First-principles data

* orthorhombic Cu2HgSiS4 (space group Pmn2_1, No. 31), Mn at the Hg position (Mn_Hg), 1 in 4: GGA-PBEsol net spin magnetization integrated over the cell 5 μB, highest spin magnetic moment among all atomic sites 4.073 μB
* BeSnSb2, (110) film, about 11 Å thick (on the ordered crystal's own axes): HSE ionization energy 4.83 eV
* Mg2YAu (space group Cmcm): r²SCAN cell volume per atom 22.7 Å³ per atom
* rhombohedral Hf2TiNbN4(11-20) (space group R3m, No. 160), 4.7 Å film: MACE-MPA-0 (machine-learned potential) E_surf 2.50 J/m²
* tetragonal CaSc2Pt3 (space group P4/mmm, No. 123), Sr at the Ca position (Sr_Ca), 1 in 4: PET-OMAD-S (machine-learned potential) substitution energy E_sub 0.44 eV
* tetragonal Cu2CoSnSe4 (space group I-42m, No. 121): HISS calculated max. energy gap near E_F 1.660 eV, calculated energy separation between the highest filled and lowest empty states 1.660 eV, highest spin magnetic moment among all atomic sites 2.643 μB
* tetragonal B5N4P (space group I-4, No. 82), S at the N position (S_N), 1 in 16: HSE calculated max. energy gap near E_F 3.866 eV, calculated energy separation between the highest filled and lowest empty states 0.000 eV
* monoclinic Ca2Ta2O7(110) (space group C2/m, No. 12), 16.3 Å film: AM05 ionization energy 6.21 eV
* tetragonal LaNiCuSi2(100) (space group P4/nmm, No. 129), 6.1 Å film: r²SCAN average nearest-neighbor distance ⟨d_NN⟩ 2.485 angstrom, film thickness measured between the outermost atomic centers 4.198 angstrom, shortest interatomic distance d_min 2.261 angstrom
* hexagonal ScTiIr(10-10) (space group P-62m, No. 189), 9.4 Å film: r²SCAN E_surf 2.12 J/m²
* Ta2Co3Sn (space group P63/mmc), (10-10) surface, 8.6 Å film: HSE (remark: doubtful: it includes the strain energy of another functional's geometry) E_surf 2.81 J/m²
* triclinic Ga4B4P5TeSb2 (space group P1, No. 1), far pair: HSE calculated energy separation between the highest filled and lowest empty states 0.000 eV